SevenNet-l3i5 (machine-learned potential) run on monoclinic GeCO4 (Cc) finished: cell volume per atom = 12 Å3/atom
DFT-PBE run on TaNbSe5 (Cm) finished: density ρ = 4.932 g/cc, mean nearest-neighbour distance = 2.403 angstrom, a = 10.17 angstrom, unit cell dimension b = 8.625 angstrom, lattice parameter c = 6.731 angstrom, interaxial angle β in the conventional cell = 130.3 °
DFT-PBEsol run on tetragonal TiHfPb2O6 (I4/m), -0.75% (001) biaxial strain finished: theoretical E_gap = 2.1 eV
DFT-PBE run on SnVS4, nanosheet, +1.5% in-plane biaxial strain finished: E_vac − EF = 6.1 eV